Simulation summary

We ran LDA on LiCuSc2S4 [I-42m] (remark: without LO-TO splitting) and found that its highest optical phonon frequency at Γ is 371 cm^-1.
We ran HSE06 on Hf2ZnN [Cmcm, orthorhombic] and found that its average volume per atom is 15 Å³ per atom.
When Hf4AlSnC2 [P-6m2, hexagonal] is calculated with PET-OMAD-S (machine-learned potential), the B_0 is 131 GPa.
When Al2NP [P3m1, trigonal] (at a pressure of 4.5 GPa) is calculated with LDA, the average volume per atom is 14 Å³ per atom.
We ran PBEsol on Al5P2AsSb2 [R3m, rhombohedral] (remark: without LO-TO splitting) and found that its highest optical phonon frequency at Γ is 433 cm^-1.
We ran PBEsol on C2Si3Ge5 [R3m] and found that its B_0 is 95 GPa.
When Hg8SeTe7 [P-42m] is calculated with PET-MAD-S 1.6 (machine-learned potential), the lowest optical-branch frequency at the BZ center (negative for an imaginary mode) is 20.98 cm^-1, the mean κ_lat (T = 300 K) is 0.816 W m⁻¹ K⁻¹, the κ_ph(300 K) perpendicular to the c axis is 0.854 W m⁻¹ K⁻¹, the c-axis lattice thermal conductivity at 300 K is 0.740 W m⁻¹ K⁻¹ and the isotopically pure lattice thermal conductivity κ_pure at 300 K, averaged over x, y and z is 0.817 W m⁻¹ K⁻¹.
When MgHg3S4 [P-43m] is calculated with PBEsol (remark: without LO-TO splitting), the highest optical phonon frequency at Γ is 327 cm^-1.
When LiH2I [Pmmn, orthorhombic] is calculated with r2SCAN+D3(BJ), the lowest optical-branch frequency at the BZ center (negative for an imaginary mode) is -174.5 cm^-1.
We ran r2SCAN+D3(BJ) on InGaTe3 [Cmc21, orthorhombic] and found that its max. Γ phonon freq. (computed cell) is 230.8 cm^-1.
When NaSrLaBr6 [P3, trigonal] is calculated with MACE-MPA-0 (machine-learned potential), the lowest optical-branch frequency at the BZ center (negative for an imaginary mode) is 48.53 cm^-1.
When K2CdO2 [I4/mmm, tetragonal] is calculated with PBEsol, the computed lowest direct band-gap energy E_dir is 1.700 eV.
We ran HISS+SOC on Ga6AlAsSb6 [Imm2, orthorhombic] ([100] axis strained uniaxially by +0.5%) and found that its computed lowest direct band-gap energy E_dir is 1.173 eV, its strain energy per atom is 0.223 meV per atom and its stress along the uniaxial loading direction (positive for tension) is 0.518 GPa.
When LaCd3Al2 [P6/mmm, hexagonal] is calculated with r2SCAN, the formation enthalpy is -0.2 eV/atom.
When Na2LiP [P63/mmc] is calculated with PBEsol, the Debye temperature from elastic wave velocities is 437.4 K.
We ran HSE06 on CaLaPd2As2 [P-3m1, trigonal] (+3.6% [11-20] uniaxial strain, lateral dimensions fixed) and found that its density of states within about 0.2 eV of the Fermi energy is 0.229 states/eV per atom, its strain energy per atom is 14.11 meV per atom and its stress along the uniaxial loading direction (positive for tension) is 5.575 GPa.
When Ba2InO3F [P4/nmm, tetragonal] is calculated with r2SCAN+rVV10 (remark: doubtful: it includes the strain energy of another functional's geometry), the formation enthalpy is -2.9 eV/atom.
We ran LDA on Sr4SSe3 [P4/mmm] (remark: doubtful) and found that its average electron effective mass is 0.37 m0.
We ran r2SCAN on Pb5SSe3Te [I4mm, tetragonal] and found that its average volume per atom is 30 Å³ per atom.
We ran OFR2 on Hf3Sb2 [R-3m, rhombohedral] and found that its density of states within about 0.2 eV of the Fermi energy is 0.740 states/eV per atom.
When CuAgB2S2Se2 [C2, monoclinic] ((010) plane strained biaxially by -0.8%) is calculated with r2SCAN, the computed energy band gap is 1.9 eV.
When YNi2GeAs [I4mm, tetragonal] (constrained to the YNi2GeP lattice) is calculated with LDA, the density of states within about 0.2 eV of the Fermi energy is 0.415 states/eV per atom.
We ran r2SCAN on BaAl2Sn3 [P6/mmm, hexagonal] and found that its formation enthalpy is -0.1 eV/atom.
When BaAgZn2Ga [Imm2, orthorhombic] is calculated with LDA, the density of states within about 0.2 eV of the Fermi energy is 0.498 states/eV per atom.